First-principles data

Within r²SCAN+rVV10, HfCoSi₃ (Cmmm) is found to have a density of states within about 0.2 eV of the Fermi level of 0.258 states/eV per atom.
Within HSE06, the (1 1 0) face of ScHf₄Zn₅ (P4/mmm) (9.2 Å thick film) is found to have a density of states within about 0.2 eV of the Fermi level of 0.565 states/eV per atom.
Within AM05, the (0 0 1) face of ZrAuAl₂ (Cmcm) (13.4 Å thick film) is found to have a density of states within about 0.2 eV of the Fermi level of 0.690 states/eV per atom.
Hf₃Ti₂In (Cmmm) was studied in r2SCAN, where its density of states within about 0.2 eV of the Fermi level equals 1.103 states/eV per atom.
Within PBEsol, tetragonal CrB is found to have a density of states within about 0.2 eV of the Fermi level of 0.524 states/eV per atom.
Within r2SCAN, the (11-20) surface of Mo4InGeC2 (P-6m2) (7.8 Å film) is found to have a density of states within about 0.2 eV of the Fermi level of 0.604 states/eV per atom.
Within HSE06, the (0 0 1) face of NbRuP (Pnma) (10.7 Å thick film) is found to have a density of states within about 0.2 eV of the Fermi level of 0.351 states/eV per atom.
Within HSE06, the (10-10) face of YNiSn (P-62m) (12.5 Å thick film) is found to have a density of states within about 0.2 eV of the Fermi level of 0.500 states/eV per atom.
The (0 0 1) face of VNiGe (Pnma) (7.0 Å thick film) was studied in r2SCAN, where its density of states within about 0.2 eV of the Fermi level equals 0.880 states/eV per atom.
Within r2SCAN, a (100) film of ScHfSn (about 8 Å thick ({110} on the underlying tetragonal axes), with Lu for the outermost Sc) is found to have a density of states within about 0.2 eV of the Fermi level of 0.902 states/eV per atom.
The (1 1 0) face of Ir₂O₂F₃ (C2/c) (8.7 Å thick film) was studied in PBEsol, where its density of states within about 0.2 eV of the Fermi level equals 0.722 states/eV per atom.
Within N12, the (10-10) face of Ca₄RhAu₃ (R-3m) (7.2 Å thick film) (remark: doubtful) is found to have a density of states within about 0.2 eV of the Fermi level of 0.353 states/eV per atom.
Within r2SCAN, the (10-10) surface of Y3RuAl3Sn2 (P-62m) (18.6 Å film) is found to have a density of states within about 0.2 eV of the Fermi level of 0.405 states/eV per atom.
V₃Fe₂ (P4/mmm) was studied in r2SCAN (remark: doubtful), where its density of states within about 0.2 eV of the Fermi level equals 0.876 states/eV per atom, its spin polarisation near the Fermi level equals 34.07 % and its largest spin moment on one atom equals 1.890 μB.
The (1 0 0) face of Ru₂Si (C2/m) (4.9 Å thick film) was studied in PBEsol, where its density of states within about 0.2 eV of the Fermi level equals 1.094 states/eV per atom.
Within r2SCAN, InGeGaTe₃ (P3m1) is found to have a density of states within about 0.2 eV of the Fermi level of 0.393 states/eV per atom.
Within r2SCAN, the (1 1 0) face of Hf₃Zr₂N₄ (C2/m) (6.0 Å thick film) is found to have a density of states within about 0.2 eV of the Fermi level of 0.495 states/eV per atom.
The (010) surface of Fe2NiB (Pnma) (9.8 Å film) was studied in PBEsol, where its density of states within about 0.2 eV of the Fermi level equals 0.787 states/eV per atom, its spin polarisation near the Fermi level equals -32.40 % and its largest spin moment on one atom equals 2.422 μB.
Within r2SCAN, the (0 1 0) face of PdNiAu₂Sn₆ (P2₁/c) (9.6 Å thick film) is found to have a density of states within about 0.2 eV of the Fermi level of 0.460 states/eV per atom.
Within r2SCAN, the (0 0 1) face of TiMoSi₄ (C2/m) (14.1 Å thick film) is found to have a density of states within about 0.2 eV of the Fermi level of 0.498 states/eV per atom.
The (11-20) face of RuPtAl₄ (R-3m) (8.3 Å thick film) was studied in BEEF-vdW, where its density of states within about 0.2 eV of the Fermi level equals 0.394 states/eV per atom.
Within r2SCAN, the (1 1 0) face of Mn₃Au₄ (I4/mmm) (9.3 Å thick film) (remark: not the ground state) is found to have a density of states within about 0.2 eV of the Fermi level of 0.441 states/eV per atom, a spin polarisation near the Fermi level of -27.48 % and a largest spin moment on one atom of 4.424 μB.
ScTeSe4 (C2/m) was studied in r²SCAN+D3(BJ), where its density of states within about 0.2 eV of the Fermi level equals 0.472 states/eV per atom.
Within r2SCAN, the (1 1 0) face of FePt₄Pd₄ (I4/mmm) (17.4 Å thick film) is found to have a density of states within about 0.2 eV of the Fermi level of 0.831 states/eV per atom, a spin polarisation near the Fermi level of -17.95 % and a largest spin moment on one atom of 3.581 μB.